Pd3Pt2Bi2 [C2/m] by DFT-r2SCAN -> width of hyperbolic range 0.00 eV, mean interband ε2 from 800 to 2500 nm 46
Sc5Pt6In [Immm, #71] by DFT-r2SCAN -> width of hyperbolic range 0.00 eV, mean interband ε2 from 800 to 2500 nm 39
Sc2Ni2Au [P4/mbm, #127] by DFT-r2SCAN -> width of hyperbolic range 0.00 eV, mean interband ε2 from 800 to 2500 nm 37
SrIrGaSn [R3m, #160] by DFT-r2SCAN -> width of hyperbolic range 0.00 eV, mean interband ε2 from 800 to 2500 nm 19
ScNiIn2 [Cmcm, #63] by DFT-r2SCAN -> width of hyperbolic range 0.00 eV, mean interband ε2 from 800 to 2500 nm 29
YAg6Ge2 [P4/mmm] by DFT-r2SCAN -> width of hyperbolic range 0.00 eV, mean interband ε2 from 800 to 2500 nm 42
Mg3Pd4Al7 [C2/m, #12] by DFT-r2SCAN -> width of hyperbolic range 0.00 eV, mean interband ε2 from 800 to 2500 nm 58